monoclinic PuScCa2O6 (P21/c) by r2SCAN shifted to the HSE06 gap → onset of direct absorption at 1 per μm 3.20 eV, computed onset above band gap 0.08 eV, onset of direct absorption at 10 per μm 5.12 eV, direct absorption at 589 nm 0.00 per μm, efficiency of an ideal solar cell 0.5 μm thick by direct absorption 1.6 %
tetragonal CaHAt (P4/nmm) by r2SCAN+rVV10 shifted to the HSE06 gap → onset of direct absorption at 1 per μm 4.05 eV, computed onset above band gap 0.45 eV, onset of direct absorption at 10 per μm 4.35 eV, direct absorption at 589 nm 0.00 per μm, efficiency of an ideal solar cell 0.5 μm thick by direct absorption 0.0 %
rhombohedral NiTl3Na3Br8 (R-3m) by r2SCAN+U+rVV10 shifted to the HSE06 gap → onset of direct absorption at 1 per μm 3.86 eV, computed onset above band gap 0.98 eV, onset of direct absorption at 10 per μm 4.84 eV, direct absorption at 589 nm 0.00 per μm, efficiency of an ideal solar cell 0.5 μm thick by direct absorption 0.9 %
LaBO3 (R3m) by r2SCAN shifted to the HSE06 gap → onset of direct absorption at 1 per μm 6.47 eV, computed onset above band gap 0.75 eV, onset of direct absorption at 10 per μm 6.89 eV, direct absorption at 589 nm 0.00 per μm, efficiency of an ideal solar cell 0.5 μm thick by direct absorption 0.0 %